With rev-vdW-DF2, we obtain for the reaction Ru(dmpd)2* → Ru(CH3C(CH)CHC(CH2)CH3)(dmpd)* + H* on Ru(0001) precovered with 3.8 NH per nm² (1.59 nm² cell, dmpd: 2,4-dimethylpentadienyl) (remark: the barrier may be too low, as DFT didn't follow the whole path) a C-H distance in the transition state (breaking bond) of 1.41 Å, a magnitude of the transition state's imaginary frequency (rigid slab) of 209 cm-1, a net Bader charge on the adsorbate in the transition state of -0.52 e and a zero-point correction to the forward barrier of -0.23 eV.
With RPBE, we obtain for Zn substituting for Al at the (112)[1-10] symmetric tilt grain boundary in θ-CuAl2 (one solute atom per 0.83 nm²) (remark: not checked against measurements) a segregation energy from a substitutional site in bulk CuAl2 (negative if bound) (most stable site) of -0.27 eV.
Calculations on gaseous PbCl2⁻ (doublet, anion of: lead dichloride) with ωB97X-D3(BJ) yield a Hirshfeld charge on the Pb atom of -0.06 e, a Hirshfeld charge on each Cl atom of -0.47 e, a Hirshfeld spin population on the Pb atom of 0.91 and a Hirshfeld spin population on each Cl atom of 0.05.
With HSE06 on r²SCAN geometries, we obtain for an O atom (bonded to 3 In and 1 Zn; 3.86 Å from the defect) at interstitial H (charge -1; as a hydroxyl; nearest metals Zn at 2.5 Å, Zn at 2.5 Å, Zn at 2.6 Å, In at 2.6 Å and In at 2.6 Å) in amorphous In-Zn oxide (In:Zn = 1:1) (remark: such values missed their lab check; a learned potential made the glass; metals trap two of the electrons, and in HSE06 such forms are almost never as stable as charge +1) a quadrupole coupling C_Q of ¹⁷O of 2.45 MHz.
With DFT (PBEsol), we obtain for the band of the O-H stretch of hydrogen-bonded OH bonded to Si (one mode per cell) at the reacting site after the step O-H* + O-MoCl4* → (O)2MoCl3* + HCl (earlier: MoCl5 binds at O-H and loses Cl as HCl) on amorphous SiO₂ surface with 4.1 OH groups per nm² (1.5 nm² cell) (remark: not checked against measurements; one small patch, and a learned potential made the glass; the product may have lower forms) an infrared intensity (per cell, field normal to the surface) of 51 km/mol.
Calculations on dicarbonyl(cyclopentadienyl)(ethyl)ruthenium adsorbed on NH₂/NH₃-terminated AlN(0001), with NH₂ on 3/4 and NH₃ on 1/4 of the topmost Al atoms (1.00 nm² cell, gas at 10 Pa) with transition-state theory on optB88-vdW//r²SCAN+rVV10 (remark: not checked against measurements; the polar slab has an unscreened field) yield a log10 of the equilibrium fractional coverage by the intact molecule, ignoring reactions (250 °C) of -7.4.
With r2SCAN meta-GGA, we obtain for an O vacancy near the interface of a SiO₂ layer on the polar faces of GaN (0.7 Å into the amorphous SiO2 from interface 1, the Ga face, (0001), of GaN against SiO2, at a site bonded to 2 Ga + 1 Si, Fermi level at the VBM of GaN, against O2 molecules) (remark: one site in one model; includes a wider rearrangement of the stack; not checked against measurements) a formation energy (charge -2) of 10.74 eV.
Calculations on an As vacancy in gallium monoarsenide (charge +2, spin 1/2, about C3v symmetry, nucleus: Ga with 4 As at 2.45 to 2.49 Å, 3.84 Å from the atom with the most spin, mean of 6 alike) with PBEsol on HSE06 geometries (remark: this charge is never the stable one; the isotropic part lacks core polarization) yield an isotropic ⁶⁹Ga hyperfine coupling a of 32.4 MHz and an axial ⁶⁹Ga hyperfine coupling b (A∥ = a + 2b) of 1.43 MHz.